We ran DFT (PBEsol) on trisodium phosphide (Na3P) (Fm-3m, No. 225) (keeping the Na3As lattice) and found that its nearest-neighbor distance averaged over all atoms is 3.071 Å and its mean P-site bond distance (CN = 8) is 3.071 Å.
When InHfZrC (P-6m2, No. 187) (keeping the ZrTiInC lattice) is calculated with r2SCAN meta-GGA, the nearest-neighbor distance averaged over all atoms is 2.445 Å and the mean Hf-site bond distance (CN = 3) is 2.221 Å.
We ran DFT (PBEsol) on a sheet of MoSeTe (+1.2% biaxial strain in its plane) and found that its nearest-neighbor distance averaged over all atoms is 2.595 Å, its thickness t measured between outermost atomic centres is 3.446 Å, its shortest Se nearest-neighbour distance is 2.538 Å and its longest Se bond length in the first coordination shell is 2.538 Å.
We ran DFT (PBEsol) on AlScN2 (P3m1, No. 156) (keeping the GaAlN2 lattice) and found that its nearest-neighbor distance averaged over all atoms is 1.873 Å and its mean Sc-site bond distance (CN = 4) is 1.977 Å.
We ran DFT (PBEsol) on Zr3HfSi4 (Pmmm, No. 47) (keeping the HfTi3Si4 lattice) and found that its nearest-neighbor distance averaged over all atoms is 2.638 Å and its mean Zr-site bond distance (CN = 12) is 2.772 Å.
We ran DFT (PBEsol) on kyawthuite (bismuth antimonate) (biaxially strained by +2% in the (001) plane, cell otherwise fixed) and found that its nearest-neighbor distance averaged over all atoms is 2.034 Å, its shortest Bi nearest-neighbour distance is 2.175 Å and its longest Bi bond length in the first coordination shell is 2.328 Å.
We ran DFT (PBEsol) on AlCu3Pd3Fe (P-4m2, No. 115) (biaxially strained by +2.4% in the (001) plane, cell otherwise fixed) and found that its nearest-neighbor distance averaged over all atoms is 2.648 Å, its shortest Fe nearest-neighbour distance is 2.675 Å and its longest Fe bond length in the first coordination shell is 2.738 Å.
When CuRu2Ti (P4/mmm, No. 123) (keeping the TiRu2Al lattice) is calculated with DFT (PBEsol), the nearest-neighbor distance averaged over all atoms is 2.605 Å and the mean Cu-site bond distance (CN = 8) is 2.600 Å.